Computed values

La2Hf2O7(110) (Fd-3m) with a Si3Ge(112) (P-4m2) [diamond structure (110)] overlayer; r2SCAN+rVV10; work of separation: 1.20 J/m²; minimum distance across the interface d_min: 1.69 angstrom; interface dipole potential step ΔV: 2.03 eV